First-principles data

* MoNb2Ta4 (P-1, #2): r²SCAN 24 component of the elastic stiffness tensor in Voigt notation -0.4 GPa, 25 component of the elastic stiffness tensor in Voigt notation 8.3 GPa, 26 component of the elastic stiffness tensor in Voigt notation 4.1 GPa, 34 component of the elastic stiffness tensor in Voigt notation 2.6 GPa, 35 component of the elastic stiffness tensor in Voigt notation -9.9 GPa, 36 component of the elastic stiffness tensor in Voigt notation -6.2 GPa
* MgLiRbPo2 (I-4m2, #119): r2SCAN+rVV10 Vzz(Po) -23.2 ×10²¹ V/m², electric field gradient asymmetry η at the polonium nucleus 0.55
* SnGeSe3 (P-31m): r2SCAN+rVV10 unscreened Drude plasma energy 2.41 eV, energy of the lowest plasmon mode 0.84 eV, width of the transparency window above the plasmon 0.31 eV, αs (opaque sample) 66 %, visible light transmittance of a 10 nm film 43 %, spectral width of the hyperbolic regime 0.06 eV
* Sn3Nb4Sc2C3 (C2/c, #15): r²SCAN DOS at EF with SOC 0.44 per eV per atom
* Y2Au2Al3 (C2/m): r²SCAN interband contribution to ε2 at 3 eV 9.9, interband contribution to ε2 at 5 eV 7.6
* Pa3NaRb4Se8 (R-3m, #166): r2SCAN+rVV10 shifted to the HSE06 gap long-wavelength limit of the optical refractive index n∞ 2.88, electronic part of the relative permittivity (εel) 8.31, n at 589 nm 2.41, optical birefringence (λ → ∞) 0.956, birefringence at 589 nm 0.111, direct absorption onset at α = 1 μm⁻¹ 0.34 eV
* Ca2RhIr3Si4 (P-4m2): r²SCAN density of states at the Fermi energy 0.42 per eV per atom
* Cu3NiLa3 (C2/m, #12): r²SCAN number of electrons in occupied 5d states per La atom 2.4, occupied La 5d band center relative to the Fermi level -1.94 eV, number of electrons in occupied 4f states per La atom 0.2, occupied La 4f band center relative to the Fermi level -1.73 eV, number of electrons in occupied 3d states per Ni atom 8.9, occupied Ni 3d band center relative to the Fermi level -1.74 eV